Computed values

PBEsol gives Rb₂AsPS₄ (space group P1) a mean electronic relative permittivity of 4.426 and a long-wavelength refractive index (mean over directions) of 2.104.